DFT results

Calculations on Y6PdIn2 (P-62m) with LAK yield an electronic density of states near the Fermi level (within about 0.2 eV) of 1.341 states/eV per atom.

With r²SCAN, we obtain for Mo2RhNi (P4/mmm) a ρ of 10.68 g/cc, an average nearest-neighbor distance ⟨d_NN⟩ of 2.653 Å, a cell parameter a of 2.685 Å, a c-axis length of 7.622 Å and a Ni-site bond length averaged over the 12 nearest neighbours of 2.657 Å.

With PET-OMat-S (machine-learned potential), we obtain for Tl2AsBi (I-42d) (+1.2% biaxial strain parallel to (110)) an atomic volume of 37.9 Å^3/atom.

Calculations on Y2NiPdAs2 (Pmc21) (-0.8% uniaxial strain parallel to [010]) with PET-OMAD-S (machine-learned potential) yield a strain energy E_s of 0.500 meV per atom and a σ_uniaxial (tensile > 0) of -1.098 GPa.